MACE-MPA-0 (machine-learned potential) gives MgGe2O5 (Cmcm) (remark: without LO-TO splitting) a maximum zone-center phonon frequency (no LO-TO splitting) of 811 cm⁻¹.

r2SCAN predicts that Ge7Si (P-4m2) (remark: without LO-TO splitting) has a maximum zone-center phonon frequency (no LO-TO splitting) of 400 cm⁻¹.

SevenNet-l3i5 (machine-learned potential) gives Na3Al3Ga2N6 (P-6) (remark: without LO-TO splitting) a maximum zone-center phonon frequency (no LO-TO splitting) of 661 cm⁻¹.

PET-OMat-S (machine-learned potential) gives Ta2WSi2C5 (P3m1) (remark: without LO-TO splitting) a maximum zone-center phonon frequency (no LO-TO splitting) of 764 cm⁻¹.

EAM (force field) gives TaW8 (I4/mmm) (remark: without LO-TO splitting) a maximum zone-center phonon frequency (no LO-TO splitting) of 206 cm⁻¹.

PBEsol predicts that MoCo3Si2 (P4/mmm) (remark: without LO-TO splitting) has a maximum zone-center phonon frequency (no LO-TO splitting) of 390 cm⁻¹.

rVV10 gives C20H8N2S4 (P21) (remark: without LO-TO splitting) a maximum zone-center phonon frequency (no LO-TO splitting) of 3163 cm⁻¹.

HSE06 predicts that Cu4PdSn (C2) (remark: without LO-TO splitting) has a maximum zone-center phonon frequency (no LO-TO splitting) of 221 cm⁻¹.